Compound, Symmetry, Theory, Resistivity times mean free path along worst axis [×10⁻¹⁶ Ω m²]
monoclinic Y6GeP2Se3, "C2/m, No. 12", r2SCAN meta-GGA, 27.0
orthorhombic Rh3W, "Pmmn, No. 59", r2SCAN meta-GGA, 12.4
LaCuPO, P4/nmm, r2SCAN meta-GGA, 420
SrCaY2In4, R-3m, r2SCAN meta-GGA, 16.6
hexagonal AlInNb4C2, "P-6m2, No. 187", r2SCAN meta-GGA, 36.3
orthorhombic In2IrLa, "Cmcm, No. 63", r2SCAN meta-GGA, 21.4
Zr2PtGe, P21/m, r2SCAN meta-GGA, 22.8
PdPt5B3, C2/m, r2SCAN meta-GGA, 27.2